DFT results

We ran r2SCAN on the YZr/amorphous Al$_2$O$_3$ interface (remark: a learned potential made the glass; this method failed a lab check: effective work function on HfO₂) and found that its effective work function is 3.300 eV.

When P-AuBr(001)/trigonal SrZn$_2$As$_2$(10$\bar{1}$1) is calculated with r²SCAN+rVV10 with HSE06 band edges, the valence offset (film less substrate) is -1.99 eV and the conduction offset (film less substrate) is -0.57 eV.